an O vacancy with added 2 H near the interface of amorphous SiO2 on amorphous InGaZnO4 (model 2), 1.2 Å into the amorphous InGaZnO4 from interface 1
functional: HISS
remark: one site in one model; a metastable level in HSE06; the passivant doesn't stay bonded at the defect; includes a wider rearrangement of the stack; the same calculation in HSE06 missed its lab check
trap energy E_T − E_V for the +3/+2 transition, with respect to the a-InGaZnO4 valence band: 1.77 eV